DFT results

decomposition of surface-bound SiF₃ to surface-bound SiF₂ and fluorine adatom on Rh(111) | optB88-vdW//rev-vdW-DF2 (remark: not checked against measurements) | reaction energy at infinite separation of the adsorbed species 1.07 eV
decomposition of surface-bound MoOCl₃ to surface-bound MoOCl₂ and chlorine adatom on Mo(110) | rev-vdW-DF2 (remark: this method puts whole depositions too far uphill) | reaction energy at infinite separation of the adsorbed species -0.36 eV
elementary step SiI₃N(C(CH₃)(NCH(CH₃)₂))(CH(CH₃)₂)* → SiI₂N(C(CH₃)(NCH(CH₃)₂))(CH(CH₃)₂)* + I* over CoSi₂(111) with Si termination | RPBE//rev-vdW-DF2 (remark: not checked against measurements; a lower, chelated state may have been missed) | reaction energy at infinite separation of the adsorbed species -1.16 eV
bare Ru(0001), reaction Ru(tmm)(CO)3 → C7H5O3Ru* + H* (by C-H scission; Ru(tmm)(CO)3 = tricarbonyl(trimethylenemethane)ruthenium) at a full inhibitor layer of methanesulfonic acid (bound by MeSO3H → CH3SO3* + ½ H2; 5.7 per nm²), 1.57 nm² cell | optB88-vdW//r2SCAN+rVV10 (remark: not checked against measurements; includes a rearrangement of the surface; the inhibitors move aside, over an unknown barrier) | final-state energy with products adsorbed, relative to reactants at infinite separation 1.93 eV
bare W(110), reaction [S]* + AlMe2(OiPr) → Me* + [S]AlMe(OiPr)* (AlMe2(OiPr) = isopropoxodimethylaluminium) at a full inhibitor layer of butanethiol (bound by BuSH → C4H9* + S* + ½ H2; 2.7 per nm²), 1.48 nm² cell | r2SCAN+rVV10 (remark: not checked against measurements) | final-state energy with products adsorbed, relative to reactants at infinite separation 0.16 eV
splitting of adsorbed HN(CH₃)₂ into adsorbed N(CH₃)₂ and one hydrogen adatom on the silicon-terminated (210) face of TiSi (axis lengths b < c < a) | optB88-vdW//rev-vdW-DF2 (remark: not checked against measurements) | reaction energy at infinite separation of the adsorbed species 0.35 eV
H-terminated Si(110) (one H per top-layer Si atom), reaction SiH4 → SiH3* + H* (opening one of the surface's Si-Si bonds), 1.25 nm² supercell | HSE06-D3(BJ)//r2SCAN+rVV10 (remark: not checked against measurements) | final-state energy with products adsorbed, relative to reactants at infinite separation 0.70 eV
(0001) surface of rhenium carrying 3.8 F per nm² on the terrace, etch step *ReF3 + *F → ReF4(g) (the Re is an adatom, and takes F from the terrace), 1.05 nm² surface cell | RPBE//r2SCAN+rVV10 (remark: not checked against measurements; the path was followed in a higher electronic state) | reaction energy to the adsorbed products, before desorption 0.25 eV
hydroxylated m-ZrO₂(1̄11) with 4.5 × 10¹⁴ bridging OH/cm², reaction O-H* + Mo(NMe2)4 → O-Mo(NMe2)3* + HNMe2 (Mo(NMe2)4 = tetrakis(dimethylamido)molybdenum), 1.33 nm² supercell | r2SCAN+rVV10 (remark: not checked against measurements) | overall energy change of reaction from isolated reactants to isolated products -1.44 eV | annealed-surface reaction energy, separated reactants to separated products -1.67 eV
the reaction Ti(N(CH3)2)(NH)* → Ti(NH)* + N(CH3)2* on N/Ti-terminated TiN(100) | r2SCAN+rVV10//rev-vdW-DF2 (remark: this method puts whole depositions too far uphill) | reaction energy at infinite separation of the adsorbed species 1.69 eV
H atom transfer from adsorbed SiHCH₃ to the Si-terminated (112) surface of tetragonal WSi₂, leaving SiCH₃* | optB88-vdW//rev-vdW-DF2 (remark: not checked against measurements) | reaction energy at infinite separation of the adsorbed species -0.22 eV
elementary step CH* → C* + H* on CoSi(100) (Co/Si-terminated) | optB88-vdW//rev-vdW-DF2 (remark: not checked against measurements; the surface itself rearranges) | reaction energy at infinite separation of the adsorbed species 1.06 eV
SiH₂Cl(ads) → SiH₂(ads) + Cl(ads) on NiSi(010) (Ni/Si termination, b < a < c) | RPBE//rev-vdW-DF2 (remark: not checked against measurements) | reaction energy at infinite separation of the adsorbed species -0.59 eV
amorphous Si₃N₄ with surface densities of 4.3 NH₂ and 4.3 NH per nm², reaction N-H* + Si3H8 → N-SiH(SiH3)2* + H2, 1.16 nm² supercell | r2SCAN+rVV10 (remark: not checked against measurements; its edge-sharing tetrahedra may be unusually reactive; one patch of a glass that a learned potential made; the slab has a lower form) | final-state energy with products adsorbed, relative to reactants at infinite separation -0.70 eV | overall energy change of reaction from isolated reactants to isolated products -0.62 eV | desorption energy of the gaseous by-product 0.08 eV
the reaction SiI3* → SiI2* + I* on Si-terminated ZrSi2(021) (axes c < a < b) | r2SCAN+rVV10//rev-vdW-DF2 (remark: not checked against measurements) | reaction energy at infinite separation of the adsorbed species -1.00 eV
C₂H₄* → CH₂CH* + H* on the Si-terminated TaSi₂(101̄2) surface | r2SCAN+rVV10//rev-vdW-DF2 (remark: not checked against measurements) | reaction energy at infinite separation of the adsorbed species -0.19 eV
Cl atom transfer from adsorbed SiClI to the Si-terminated (112) surface of tetragonal MoSi₂, leaving SiI* | r2SCAN+rVV10//rev-vdW-DF2 (remark: not checked against measurements; the surface itself rearranges) | reaction energy at infinite separation of the adsorbed species -0.36 eV
elementary step Al(CH₃CH(CH₂)CH₃)2F* → Al(CH₃CH(CH₂)CH₃)F* + CH₃CH(CH₂)CH₃* on the Al termination of γ-TiAl(110) | optB88-vdW//rev-vdW-DF2 (remark: this method puts whole depositions too far uphill) | reaction energy at infinite separation of the adsorbed species 0.01 eV
OH-containing amorphous SiO₂ (OH/Si molar ratio 1/6, cell composition Si₃₆O₇₅H₆), reaction Si-OH + H2 → Si-H + H2O of one molecule with one Si-OH bond, attack at Si with 4 O nearest neighbors, breaking a typical 1.62 Å bond to O, which has 1 H and 1 Si as neighbors and a bond angle of 116° | rev-vdW-DF2 on r2SCAN+rVV10 geometries (remark: the same calculation in r2SCAN+rVV10 missed its lab check on reaction energies; the glass is a bond-switching model) | net reaction energy (zero at infinitely separated molecule and glass, byproduct evolved as free gas, exothermic negative) 1.11 eV
unpassivated clean GaP(110) surface, reaction Mg (adatom) + Ga (top layer) → Mg (top layer) + Ga (adatom) (an adatom's exchange into the top layer), 1.25 nm² surface cell | rev-vdW-DF2//r2SCAN+rVV10 (remark: not checked against measurements) | ΔE_rxn 0.21 eV | reaction energy to the product, at the best site found -0.36 eV
cleavage of a bond to I in SiI₂N(C(CH₃)(NCH₃))(CH₃)* forming SiIN(C(CH₃)(NCH₃))(CH₃)* and I* on CsCl-type RuSi(110) terminated by a mixed Ru/Si layer | r2SCAN+rVV10//rev-vdW-DF2 (remark: not checked against measurements) | reaction energy at infinite separation of the adsorbed species -0.42 eV
non-crystalline HfO₂ with 6.7 surface OH groups per square nanometer, reaction O-H* + HfCp(NMe2)3 → O-Hf(C5H5)(NMe2)2* + HNMe2 (HfCp(NMe2)3 = (cyclopentadienyl)tris(dimethylamido)hafnium) at a full inhibitor layer of methanesulfonic acid (bound by MeSO3H + OH* → CH3SO3* + H2O; 4.2 per nm²), less one molecule per cell,, 1.19 nm² supercell | ωB97M-V//r2SCAN+rVV10 (remark: not checked against measurements; one patch of a glass that a learned potential made; the reference layer relaxed to a lower form) | overall energy change of reaction from isolated reactants to isolated products 0.36 eV
hydroxylated hexagonal La2O3(0001), with 10.0 OH per nm², reaction OH* + aniline → NHPh* + H2O, 1.20 nm² cell | r2SCAN+rVV10 (remark: not checked against measurements; the slab has a lower form; the surface has many forms, and lower ones may exist) | final-state energy with products adsorbed, relative to reactants at infinite separation -0.76 eV | overall energy change of reaction from isolated reactants to isolated products 0.62 eV | desorption energy of the gaseous by-product 1.38 eV
Mo(HF)NF* → MoNF* + HF* on the Mo/N-terminated β-Mo₂N(001) surface | rev-vdW-DF2 (remark: this method puts whole depositions too far uphill) | reaction energy at infinite separation of the adsorbed species -0.29 eV